Within unimolecular rate theory on ωB97M-V//PBE0-D3(BJ), gaseous Ni(PF3)4 (10 Pa diluted in 100 Pa N₂) (remark: this method missed its lab check on main-group rates) is found to have a log10(k_max / s⁻¹) for total one-step unimolecular decomposition at 100 °C, with k_max an upper bound of 0.3, a log10(k_max / s⁻¹) for total one-step unimolecular decomposition at 200 °C, with k_max an upper bound of 4.4 and a lower-limit temperature for total one-step unimolecular decomposition at 0.01 s⁻¹ of 60 °C. Within unimolecular rate theory on CCSD(T)//PBE0-D3(BJ), gaseous Rh(Me-amd)(CO)2 (10 Pa in 100 Pa of N2, Me-amd: N,N'-dimethylacetamidinate) (remark: the same calculation in ωB97M-V missed its lab check on main-group rates) is found to have a log10(k_max / s⁻¹) for total one-step unimolecular decomposition at 300 °C, with k_max an upper bound of -1.1 and a log10(k_max / s⁻¹) for total one-step unimolecular decomposition at 400 °C, with k_max an upper bound of 1.8. Within unimolecular rate theory on CCSD(T)//PBE0-D3(BJ), gaseous CH2CCHNCH2 (10 Pa diluted in 100 Pa N₂) (remark: the same calculation in ωB97M-V missed its lab check on main-group rates; faster routes may be missing) is found to have a log10(k_max / s⁻¹) for total one-step unimolecular decomposition at 100 °C, with k_max an upper bound of -18.3, a log10(k_max / s⁻¹) for total one-step unimolecular decomposition at 200 °C, with k_max an upper bound of -10.7, a log10(k_max / s⁻¹) for total one-step unimolecular decomposition at 300 °C, with k_max an upper bound of -6.0, a log10(k_max / s⁻¹) for total one-step unimolecular decomposition at 400 °C, with k_max an upper bound of -2.8 and a lower-limit temperature for total one-step unimolecular decomposition at 0.01 s⁻¹ of 435 °C.